AlScIn4As5N (space group #156); r2SCAN; alloy formation enthalpy from the P3m1 parent compounds In4ScAlN6 and In4ScAlAs6 110.2 meV/atom